Simulation summary

r²SCAN ΔSCF predicts that an In atom (with a share of the trapped electrons; neighbours O at 2.05, 2.16 and 2.30 Å; nearest metal In at 2.76 Å; 2.13 Å from the defect) at an O vacancy (charge 0; the missing O was bonded to 2 In and 2 Zn; nearest metals In at 2.1 Å, In at 2.1 Å, Zn at 2.5 Å, Zn at 2.6 Å and Ga at 3.7 Å) in underdense amorphous InGaZnO4 of density 5.24 g/cm³ (remark: not checked against measurements; a learned potential made the glass; includes a lasting rearrangement of the glass) has an In 3d BE shift vs. mean In BE of the defect-free film of 0.43 eV.